Simulation summary

HfS2 on BiITe by r²SCAN+rVV10 with HSE06 band edges → barrier height for electrons going from BiITe to HfS2 -0.214 eV
yttrium oxybromide/MoSTe vdW heterojunction by r²SCAN+rVV10 with HSE06 band edges → barrier height for electrons going from MoSTe to YOBr 1.07 eV
magnesium hydroxide/tin selenide vdW heterojunction by r²SCAN+rVV10 with HSE06 band edges → barrier height for electrons going from SnSe to Mg(OH)2 2.08 eV
lead(II) oxide/tin monosulfide vdW heterojunction by r²SCAN+rVV10 with HSE06 band edges → barrier height for electrons going from SnS to PbO 0.997 eV
MoSSe/PbBi2Te4 vdW heterojunction by r²SCAN+rVV10 with HSE06 band edges → barrier height for electrons going from PbBi2Te4 to MoSSe 1.34 eV
platinum disulfide/WSi2N4 vdW heterojunction by r²SCAN+rVV10 with HSE06 band edges → barrier height for electrons going from WSi2N4 to PtS2 -1.31 eV
CH/tin diselenide vdW heterojunction by r²SCAN+rVV10 with HSE06 band edges (remark: unreliable, as it has next to no gap) → barrier height for electrons going from SnSe2 to CH 3.49 eV
magnesium hydroxide/In2Se3-oct vdW heterojunction by r²SCAN+rVV10 with HSE06 band edges (remark: unreliable, as it has next to no gap) → barrier height for electrons going from In2Se3-oct to Mg(OH)2 3.32 eV
lanthanum oxybromide/germanium monohydride vdW heterojunction by r²SCAN+rVV10 with HSE06 band edges → barrier height for electrons going from GeH to LaOBr 0.807 eV
CaFI on Bi2Se3 by r²SCAN+rVV10 with HSE06 band edges → barrier height for electrons going from Bi2Se3 to CaFI 3.63 eV
BiClTe on SnSb2Te4 by r²SCAN+rVV10 with HSE06 band edges → barrier height for electrons going from SnSb2Te4 to BiClTe -0.00511 eV
PtSSe/tungsten ditelluride vdW heterojunction by r²SCAN+rVV10 with HSE06 band edges → barrier height for electrons going from WTe2 to PtSSe -0.234 eV
tungsten sulfoselenide/platinum diselenide vdW heterojunction by r²SCAN+rVV10 with HSE06 band edges → barrier height for electrons going from PtSe2 to WSeS 0.111 eV
magnesium hydroxide/germanium monosulfide vdW heterojunction by r²SCAN+rVV10 with HSE06 band edges → barrier height for electrons going from GeS to Mg(OH)2 2.01 eV
Bi2Te2Se/HfSSe vdW heterojunction by r²SCAN+rVV10 with HSE06 band edges → barrier height for electrons going from HfSSe to Bi2Te2Se -0.241 eV
germanium monohydride/In2Se3-up vdW heterojunction by r²SCAN+rVV10 with HSE06 band edges (remark: unreliable, as it has next to no gap) → barrier height for electrons going from In2Se3-up to GeH 1.73 eV